Computed values

gaseous InCl3(py), name: trichloro(pyridine)indium | binary-encounter-Bethe (BEB) theory on G0W0 levels//ωB97X-D3(BJ) (remark: not checked against measurements) | total electron impact ionisation cross-section at 12 eV 0.743 Å² | total electron impact ionisation cross-section at 15 eV 4.19 Å² | total electron impact ionisation cross-section at 20 eV 10.1 Å² | total electron impact ionisation cross-section at 30 eV 18.4 Å² | total electron impact ionisation cross-section at 50 eV 25.3 Å² | total electron impact ionisation cross-section at 70 eV 26.7 Å²
gaseous AsH2(CF3), name: (trifluoromethyl)arsine | binary-encounter-Bethe (BEB) theory on G0W0 levels//ωB97X-D3(BJ) (remark: not checked against measurements) | total electron impact ionisation cross-section at 12 eV 0.129 Å² | total electron impact ionisation cross-section at 15 eV 0.719 Å² | total electron impact ionisation cross-section at 20 eV 2.28 Å² | total electron impact ionisation cross-section at 30 eV 5.21 Å² | total electron impact ionisation cross-section at 50 eV 8.00 Å² | total electron impact ionisation cross-section at 70 eV 8.94 Å²